At the r²SCAN level, ZrCrAgS4 [No. 3] shows a formation enthalpy of -1.17 eV/atom.

At the r²SCAN level, Na3CuO2 [Ibam] shows a formation enthalpy of -1.23 eV/atom.

At the r²SCAN+rVV10 level, AuCs3Se [No. 11] shows a formation enthalpy of -0.90 eV/atom.

At the r²SCAN level, Sn6Nb6Hf [No. 191] shows a formation enthalpy of -0.24 eV/atom.